Calculated properties

transition-state theory on rev-vdW-DF2//r2SCAN+rVV10 (no better than guessing on published processes) predicts that the initial uptake of bis(cyclopentadienyl)ruthenium after the inhibitor 3-hexyne (100 Pa; a layer with a one-molecule gap in each cell wherever it stays) on bare Cu(111) surface versus a methylated amorphous SiO2 surface used to model SiOCH, with 2.8 Si-CH3 and 1.4 OH per nm² (under 10 Pa of precursor) (remark: this method missed its lab check on sticking probabilities; first steps on ideal surfaces, not a film's selectivity; one patch of a glass that a learned potential made; the slab may have a lower form; this approach missed its lab check on selectivity; uptake on Cu(111) is rough; uptake on SiOCH may be too low) has a log10 of the uptake rate ratio of Cu(111) to SiOCH at 150 °C of 14.1, a log10 of the uptake rate ratio of Cu(111) to SiOCH at 250 °C of 8.3 and a log10 of the uptake rate ratio of Cu(111) to SiOCH at 350 °C of 8.5.